DFT results

[HSE06] Ca2V2O7(O2) (C2/c, monoclinic), (11-1) face, top layer Ca, then 2 O, from the bulk band edges: electron affinity χ = 2.61 eV
[r2SCAN] Zr2Pd2GaBi(001) surface (I-42d, tetragonal), top layer 2 Pd, then Zr, from the bulk band edges: electron affinity χ = 3.77 eV
[r2SCAN] Ba2LaTaO6(010) surface (P2_1/c, monoclinic), top layer O, then O and Ba2LaTaO2, from the bulk band edges: electron affinity χ = 1.60 eV
[r2SCAN] rock-salt NaCl (Fm-3m), (210) surface, ending in NaCl over NaCl, from the bulk band edges: electron affinity χ = 1.06 eV; vs measured: NaCl (Fm-3m): electron affinity = 0.5 eV (single crystal, from Ag vacuum threshold minus Ag contact barrier, internal photoemission threshold)
[HSE06] Ni3Se4O10Cl2 (C2/m), (010) surface, ending in half a plane of NiCl2 over 3 O, from the bulk band edges: electron affinity χ = 3.09 eV
[r2SCAN] BaMn2P2(001) surface (I4/mmm, tetragonal), top layer half a plane of Ba, then P, from the bulk band edges (remark: The ionisation energy lies outside the usual range, so it may be wrong): electron affinity χ = 0.67 eV
[HSE06] Sr2ZnF6(011) surface (Cmce, orthorhombic), top layer ZnF2 (out of Zn2F6), then half a plane of Sr, 3 F, half a plane of Sr and Zn2F6, from the bulk band edges: electron affinity χ = 0.74 eV
[HSE06] rocksalt lead selenide(210) surface (Fm-3m, cubic), top layer half a plane of PbSe, then PbSe, from the bulk band edges: electron affinity χ = 3.86 eV; vs measured: PbSe (Fm-3m): electron affinity = 4.2 eV
[r2SCAN] Gd2Cu(SO4)2(TeO3)2(010) surface (P-1, triclinic), top layer O, then O and GdSO2Te, from the bulk band edges: electron affinity χ = 5.11 eV
[HSE06] lanthanum silver oxysulfide (LaAgOS) (P4/nmm, tetragonal), (101) face, top layer La, then AgO, from the bulk band edges: electron affinity χ = 1.60 eV
[HSE06] AgSbSO2F6(010) surface (P2_1/c, monoclinic), top layer O (out of SO), then F, F, O, S (out of SO) and 2 F, from the bulk band edges: electron affinity χ = 4.91 eV
[HSE06] Ga2S3 (R-3m), (01-15) surface, ending in S over Ga2S, from the bulk band edges: electron affinity χ = 5.25 eV